crystal	case	method	remark	result
theta-Al₂O₃	migration of the Ni interstitial, path: the lowest for long-range travel along one line, charge 0	DFT (PBEsol)	not checked against measurements	diffusion energy barrier 0.43 eV; migration volume (positive if pressure raises the barrier) -0.7 Å³; dE_m/dε for in-plane biaxial strain, (001) plane (ε > 0 in tension) 36 meV/%; strain sensitivity of the diffusion (migration) barrier, ∂E_m/∂ε, uniaxial stress along [100], tension positive -7 meV/%
α-cristobalite SiO₂(101) at a hydroxyl coverage of 4.9 nm⁻² (one OH per silanol Si)	reaction O-SnMe(NMe2)2* + NH3 → O-SnMe(NH2)(NMe2)* + HNMe2 (co-reactant's ligand exchange; following O-H* + SnMe(NMe2)3 → O-SnMe(NMe2)2* + HNMe2; the grafted Sn is bonded to one O of the surface), 1.63 nm² cell	r2SCAN+rVV10	so low a frequency is only rough	transition-state ν_imag (lower bound) 135 1/cm